First-principles data

Within r2SCAN, amorphous La50Nb50 oxide (remark: a learned potential made the glass) is found to have a static dielectric constant of 23.3.
non-crystalline Zn–Ge–W–In–O (17.8 at.% Zn, 9.7 at.% Ge, 7.4 at.% W, 2.2 at.% In and 62.8 at.% O) was studied in r2SCAN (remark: a learned potential made the glass), where its static dielectric constant equals 10.5.